{"compound": "HfO2", "space_group": "Pca2_1", "system": "K interstitial (K(i)), at the chemical potential limit most favorable to the defect", "method": "r2SCAN with HSE06 band edges", "remark": "further charges may be stable", "formation energy for EF in the middle of the band gap [eV]": 6.08}
{"compound": "BaCuPuSe3", "space_group": "Cmcm", "method": "r2SCAN+rVV10", "occupied Pu 5f band centre relative to the VBM [eV]": -0.91, "Se 4p orbital occupancy per atom": 4.8, "occupied Se 4p band centre relative to the VBM [eV]": -3.26}
{"compound": "SrLa4Pt4", "space_group": "I4/m", "method": "r²SCAN", "principal component of the electric field gradient at the platinum site [×10²¹ V/m²]": -11.5, "quadrupole asymmetry parameter for platinum": 0.28}
{"compound": "Sr2NiPdN", "space_group": "P4/mmm", "method": "r²SCAN", "energy above the convex hull [meV per atom]": 51}
{"compound": "Na3LiTcO5", "space_group": "P-1", "method": "r2SCAN shifted to the HSE06 gap", "α_direct at λ = 589 nm [per μm]": 16}
{"compound": "Ba3Sb2O", "space_group": "Pbam", "system": "n-type carriers", "method": "r2SCAN with spin–orbit coupling", "remark": "The undoped crystal's own electrons and holes change the coefficient by 10 μV/K or more up to 10¹⁸ per cm³ at 600 K and up to 10¹⁹ at 900 K, and the second set's often at heavier doping and lower temperature too. Those values hang on the gap, and on giving electrons and holes the same relaxation time. r2SCAN usually makes a gap too narrow. HSE06 gives these bands a gap of 0.90 eV", "thermopower S with 1e+18 carriers/cm³ at 900 K [μV K⁻¹]": -120}
{"compound": "film of hexagonal CuS (0001) on hexagonal Al5C3N (0001)", "method": "r2SCAN+rVV10", "remark": "this method failed a lab check: work of separation", "work of separation per unit area [J m⁻²]": 0.75}
{"compound": "Cu5AuGa2", "space_group": "I4/mmm", "system": "197Au Mössbauer effect", "method": "r²SCAN", "Au Mössbauer ΔEQ [mm/s]": -1.14, "principal component of the electric field gradient at the gold site [×10²¹ V/m²]": -10.7, "quadrupole asymmetry parameter for gold": 0.00}
{"compound": "vertical Bi2Se3/WSe2 heterostructure of monolayers", "method": "r2SCAN+rVV10 with HSE06 band edges", "remark": "unreliable, as it has next to no gap", "conduction band offset of Bi2Se3 with respect to WSe2 [eV]": -1.918}
{"compound": "C6H10Br2HgN2S4", "space_group": "P-1", "method": "r2SCAN+rVV10", "principal component of the electric field gradient at the mercury site [×10²¹ V/m²]": -17.1, "quadrupole asymmetry parameter for mercury": 0.34, "magnitude of CQ(Hg) [MHz]": 160, "maximum mercury nuclear quadrupole resonance (NQR) frequency [MHz]": 81.4}
{"compound": "V5Ru6Zn", "space_group": "Cmmm", "method": "r²SCAN", "spin-wave bandwidth [meV]": 360, "spin-wave exchange stiffness D [meV Å²]": 833, "Aex [pJ/m]": 4.6}